Computed values

silanol-terminated SiO2 (α-cristobalite, (101) face) with 4.9 single ≡Si–OH sites per nm², C atom (in C8H26N4Zr; bonded to 3 H and N; one of 8 alike) of reacted Zr(NMe2)4 (turned into C8H26N4Zr (with H2 from the slab, on O)), surface concentration Γ = 0.61 nm⁻²; PBEsol ΔSCF on r2SCAN+rVV10 geometries (remark: its lab check passed, but had no case like this; other products may be lower); C 1s binding energy (referenced to the vacuum level of the adsorbate-free surface, calibrated to one measured line) 291.31 eV